Within PBE+D3(BJ), the P_{Se} defect (site 2 of 4) in Hf1 Se8 Ta1 W2 [P6̄m2, hexagonal] (4.17% P doping) is found to have a DOS within ~0.4 eV of EF of 0.346 states/eV per atom. Within DFT (PBEsol), Sb substituting for Si (next to 2 Mo, 6 Si, 3 Ti and 1 W) in Ti2WMoSi4 [Pmm2] (25% Sb) is found to have a DOS within ~0.4 eV of EF of 0.602 states/eV per atom. The Se_{Ag}⁰ defect in Ag1 Se1 [F4̄3m, cubic] (32-atom supercell) was studied in PBE+D3(BJ), where its DOS within ~0.4 eV of EF equals 0.748 states/eV per atom. Mn substituting for Mg in CaMg4Y [F-43m] (1 in 16) was studied in r2SCAN meta-GGA, where its DOS within ~0.4 eV of EF equals 0.721 states/eV per atom, its spin polarisation of the electronic states near the Fermi level equals -5.56 % and its largest local magnetic moment (spin contribution) equals 4.380 μB. Within DFT-LDA, As1 Ga1 [P3̄m1, trigonal] is found to have a DOS within ~0.4 eV of EF of 0.480 states/eV per atom. Within revPBE, Ge2 Pd6 Si1 [P6̄, hexagonal] is found to have a DOS within ~0.4 eV of EF of 0.217 states/eV per atom. The V_{Zr}⁰ defect in rock-salt ZrC [Fm3̄m, cubic] (32-atom supercell) was studied in DFT (PBE), where its DOS within ~0.4 eV of EF equals 0.260 states/eV per atom. Ag3 Mg1 [I4/mmm, tetragonal] was studied in LAK, where its DOS within ~0.4 eV of EF equals 0.260 states/eV per atom.